Computed values

Formula; System; Theory; Remark; Minimum segregation energy over all sites, relative to a substitutional site in bulk Al3Sc (negative if bound) [eV]
Mn on an Al site at the Σ3 (112)[1-10] symmetric tilt grain boundary of L1_2-ordered Al3Sc; 1.64 nm² per solute atom; RPBE; not checked against measurements; 0.04